## ZnGdAsO [#166]
GGA-PBEsol results
remark: doubtful: the gap is so narrow that the bands may be crossed or inverted
calculated Eg: 0.06 eV

## BaSrPCl [R3m]
GGA-PBEsol results
incompressibility: 32 GPa

## P2Te3 [C2/m]
HSE06+D3(BJ) results
remark: doubtful: the gap is so narrow that the bands may be inverted
hole conductivity effective mass (directional harmonic mean): 0.110 m0

## Ag4CaSrS4 [#12], on the lattice of BaCaAg4S4
HSE results
calculated direct band gap: 1.730 eV

## AuCaGe [#194]
rev-vdW-DF2 results
density of states within about 0.2 eV of the Fermi energy: 0.652 states/eV per atom

## B3PAsSb [#44], at 9 GPa
GGA-PBEsol results
lowest optical-branch frequency at the BZ center (negative for an imaginary mode): 136.8 cm⁻¹
average κL at room temperature: 224.6 W/m-K
κl,avg (300 K, no isotope scattering): 265.7 W/m-K

## Ca2SiGe3O10 [#2]
HSE06+BSE results
refractive index at 589 nm including excitonic effects: 1.943

## Zn3MgS4 [#38]
GGA-PBEsol results
low-frequency dielectric constant: 8.5

## HgRb2Se [#225], on the lattice of Cs2HgSe
rSCAN results
calculated Eg: 2.06 eV

## AuCuBa2O4 [#123]
HSE results
remark: without LO-TO splitting
maximum zone-center phonon frequency (no LO-TO splitting): 614 cm⁻¹

## Bi2CaO6 [#162]
PBEsol+D3(BJ) results
remark: doubtful
hole conductivity effective mass (directional harmonic mean): 3.256 m0

## CuAuK2Se2 [#12]
DFT-LDA results
remark: doubtful
orientationally averaged electronic relative permittivity εr,∞: 6.048
static refractive index n(0) averaged over directions: 2.459

## Sn2AuCa3 [#123]
BEEF-vdW results
calculated Eg: 0.00 eV

## SnMg4SiO8 [#156]
r²SCAN results
a-axis lattice constant: 6.024 Å
lattice parameter c: 5.016 Å
crystallographic density Dx: 3.918 g/cc
nearest-neighbor distance averaged over all atoms: 1.856 Å

## CrZnP2O7 [#1]
GGA-PBEsol results
lowest optical-branch frequency at the BZ center (negative for an imaginary mode): 64.85 cm⁻¹

## Heusler ScCu2In [Fm-3m]
AM05 results
density of states within about 0.2 eV of the Fermi energy: 0.368 states/eV per atom
⟨vF⟩: 5.926 10⁵ m/s

## ZnIn3Ca [#107]
GGA-PBEsol results
lowest optical-branch frequency at the BZ center (negative for an imaginary mode): 48.20 cm⁻¹
phonon resistivity ρph perpendicular to c at room temperature: 9.774 μΩ cm
ρc (phonon-limited, 300 K): 40.73 μΩ cm
λep: 0.275
average distance an electron travels between collisions at room temperature: 17.59 nm

## RhCu2In [I-4m2]
HISS results
density of states within about 0.2 eV of the Fermi energy: 0.232 states/eV per atom
⟨vF⟩: 10.85 10⁵ m/s

## MgZnGeSe2S2 [C2]
DD-PBE0 results
calculated Eg: 2.89 eV

## InCuPtHf [#216]
r²SCAN results
incompressibility: 164 GPa

## MgBa2S3 [#71]
r²SCAN results
ΔEf: -2.03 eV atom⁻¹

## AlY3Se2 [#12]
rMS-RPBEl results
density of states within about 0.4 eV of the Fermi energy: 0.254 states/eV per atom

## MnCa2TeO6 [#225]
HSE12 results
remark: not the ground state
calculated Eg: 2.77 eV

## KSe [P63/mmc], on the lattice of KTe
HSE results
nearest-neighbor distance averaged over all atoms: 3.019 Å
mean first-shell distance at the Se site: 2.421 Å